Computed values

compound; case; method; remark; result
gaseous NiCl2(PMe3)2; -; PBE0-D3(BJ); a ground state's spin is unsure; "d(Ni-Cl), centre to ligand 2.158 Å; d(Ni-P), centre to ligand 2.210 Å; IAO net atomic charge on the central nickel atom 0.58 e; central-atom Ni charge from Bader charge analysis 0.57 e"
gaseous NiCl⁺; triplet, cation of: nickel monochloride; ωB97X-D3(BJ); -; nickel–chlorine distance 2.027 Å
gaseous NiCl2(SMe2)⁺; doublet, cation of: dichloro(dimethyl sulfide)nickel; ωB97X-D3(BJ); a ground state's spin is unsure; "centre-to-ligand Ni–Cl distance 2.051 Å; nickel–sulfur distance 2.182 Å; angle Cl-Ni-Cl 170 °; smallest Cl–Ni–S valence angle 92 °; largest angle subtended at Ni by Cl and S 98 °"
gaseous NiCl2(cod); cod: 1,5-cyclooctadiene; PBE0-D3(BJ); a ground state's spin is unsure; "d(Ni-Cl), centre to ligand 2.181 Å; shortest Ni-C bond in the coordination sphere of the central atom 2.311 Å; maximum Ni-C distance between the central atom and its ligands 2.366 Å; IAO net atomic charge on the central nickel atom 1.22 e; central-atom Ni charge from Bader charge analysis 1.04 e"
the gas-phase ligand exchange Ni(CH2CHCH2)Cp + AlCl3 → NiCpCl + Al(CH2CHCH2)Cl2; -; ωB97X-D3(BJ); -; "distance between the newly bonded Ni and Cl atoms in the first product 2.10 Å; Ni–Cl Mayer bond order in the first product (new bond) 1.02; net atomic charge of Ni in the first product by Hirshfeld partitioning 0.26 e; Al-C distance (new bond, second product) 1.94 Å; Mayer bond index for the Al-C bond formed in the second product 1.52; partial atomic charge of aluminum in the second product (Hirshfeld method) 0.48 e"
product complex (PC) for the abstraction NiCl2(g) + SiH3(g) → NiCl(g) + SiH3Cl(g); doublet spin state; ωB97X-D3(BJ); -; "length of the Ni–Cl bond that is cleaved in the reaction 3.71 Å; Mayer bond order of the Ni–Cl bond broken in the reaction 0.00; r_Si–Cl (bond formed during the reaction) 2.02 Å; bond order (Mayer) of the Si–Cl bond formed on going from reactants to products 1.23"
reactant complex of the gas-phase protolysis Ni(tmeda)Cl2 + CH3OH → Ni(tmeda)(CH3O)Cl + HCl; "triplet; tmeda: tetramethylethylenediamine"; ωB97X-D3(BJ); -; "length of the Ni–Cl bond that is cleaved in the reaction 2.30 Å; Mayer bond order of the Ni–Cl bond broken in the reaction 0.70; length of the H–O bond that is cleaved in the reaction 0.97 Å; Mayer bond order of the H–O bond broken in the reaction 0.91; r_Ni–O (bond formed during the reaction) 2.23 Å; bond order (Mayer) of the Ni–O bond formed on going from reactants to products 0.27"
gas-phase protolysis Ni(tmeda)Cl2 + HI → Ni(tmeda)ClI + HCl; tmeda: tetramethylethylenediamine; ωB97X-D3(BJ); -; "length of the reacting Ni–Cl bond in the first reactant 2.21 Å; Ni-Cl Mayer BO (reacting bond, reactant 1) 0.83; net charge on the Ni atom in reactant 1 by Hirshfeld partitioning 0.28 e; second reactant's reacting H–I bond length 1.61 Å; second-reactant Mayer bond order for the H–I bond that undergoes reaction 0.99"
intermediate in the gas-phase ligand metathesis NiCl2 + Al(CH3)3 → Ni(CH3)Cl + Al(CH3)2Cl; spin triplet, original bonds retained alongside the new ones; ωB97X-V; -; "length of the Ni–Cl bond that is cleaved in the reaction 2.39 Å; Mayer bond order of the Ni–Cl bond broken in the reaction 0.47; length of the Al–C bond that is cleaved in the reaction 2.05 Å; Mayer bond order of the Al–C bond broken in the reaction 0.71; r_Ni–C (bond formed during the reaction) 2.23 Å; bond order (Mayer) of the Ni–C bond formed on going from reactants to products 0.46"
the gas-phase abstraction Ni(tmeda)Cl2 + SiH3 → Ni(tmeda)Cl + SiH3Cl; tmeda: tetramethylethylenediamine; ωB97X-D3(BJ); -; "length of the reacting Ni–Cl bond in the first reactant 2.21 Å; Ni-Cl Mayer BO (reacting bond, reactant 1) 0.83; net charge on the Ni atom in reactant 1 by Hirshfeld partitioning 0.28 e"
saddle point for the gas-phase NiCl2 + SiH4 → Ni(SiH3)Cl + HCl silylation reaction; triplet pathway; ωB97X-D3(BJ); -; "length of the Ni-Cl bond being cleaved 2.37 Å; breaking-bond Ni-Cl MBO 0.51; length of the H-Si bond being cleaved 2.14 Å; breaking-bond H-Si MBO 0.17; forming Ni–Si bond length 2.39 Å; Mayer bond index for the forming Ni-Si bond 0.76"
the transition state of the gas-phase ligand exchange NiCl2 + Si2H6 → NiHCl + SiH3SiH2Cl; triplet path; ωB97X-D3(BJ); -; "length of the Ni-Cl bond being cleaved 2.32 Å; breaking-bond Ni-Cl MBO 0.52; length of the Si-H bond being cleaved 1.76 Å; breaking-bond Si-H MBO 0.42; forming Ni–H bond length 1.62 Å; Mayer bond index for the forming Ni-H bond 0.51"